With r2SCAN+rVV10, we obtain for a vacuum-separated Hf₀.₅Zr₀.₅O₂ (100) slab containing 8 cation planes and constructed from the tetragonal structure (space group P42/nmc) (indexed on a 3.6 × 3.6 × 5.2 Å cell, Hf and Zr in alternate planes, with 3 × (O replaced by 2 F) on each face per 37 Å² cell) (remark: not checked against measurements; it may have no barrier to the lower form; only metastable) an average cation Bader charge in cation layer 7 (counted from the surface with the higher vacuum level) of 2.71 e and an average cation Bader charge in cation layer 8 (counted from the surface with the higher vacuum level) of 2.72 e. Calculations on the gas-phase reaction NbCl4(OMe) → NbCl4 + OMe with a collision-limit estimate on ωB97M-V//PBE0-D3(BJ) (remark: not checked against measurements; unsure, as CCSD(T) disagrees) yield a maximum possible log10 k∞ at 200 °C, k∞ in s⁻¹ of -14.5, a maximum possible log10 k∞ at 300 °C, k∞ in s⁻¹ of -8.7 and a maximum possible log10 k∞ at 400 °C, k∞ in s⁻¹ of -4.7. Calculations on the isolated neutral Pt–Au diatomic system (lowest electronic state found, positive if the Au end is positive) with scalar-relativistic r2SCAN yield a dipole at 1 Å internuclear separation of 0.05 D, a dipole at 1.1 Å internuclear separation of -0.70 D, a dipole at 1.2 Å internuclear separation of -0.39 D, a dipole at 1.3 Å internuclear separation of -0.77 D, a dipole at 1.4 Å internuclear separation of -0.33 D and a dipole at 1.5 Å internuclear separation of 0.04 D. Calculations on a free-standing 0.78 nm thick (001) film of MoSi2 in I4/mmm (6 atomic layers, both faces Si-terminated and cut 1.29 Å above the next Mo layer, with 9.7 Cl atoms/nm² adsorbed in an ordered layer on the top face, 300 K, current along [010]) with RPBE on rescaled r2SCAN geometries (remark: not checked against measurements; the adsorbed atoms are so close that they probably repel and overlap) yield a ballistic conductance per unit width at E − E_F = -0.2 eV of 5.11 G₀/nm, a ballistic conductance per unit width at E − E_F = -0.1 eV of 5.04 G₀/nm, a ballistic conductance per unit width at E − E_F = +0.1 eV of 7.74 G₀/nm and a ballistic conductance per unit width at E − E_F = +0.2 eV of 5.45 G₀/nm.